crystal & system & functional & remark & Hf 4f7/2 binding energy (referenced to the vacuum level of the adsorbate-free surface, calibrated to one measured line) [eV] \\
\hline
F-terminated amorphous HfO$_2$ (6.7 F nm⁻²) & surface Hf atom (bonded to 5 O and F, and to O of the adsorbate; 3.3 Å below the adsorbate-free surface's top heavy atom) beside intact adsorbed hexafluoroacetylacetone (enol), surface coverage 0.84 nm⁻² & r2SCAN ΔSCF on r2SCAN+rVV10 geometries & its lab check passed, but had no case like this; one small patch, and a learned potential made the glass; the surface is metastable, as it has a lower form; its calibration, in a metal, may not carry over; a bond of the surface opens; less sure for a transition metal in a compound & 22.40 \\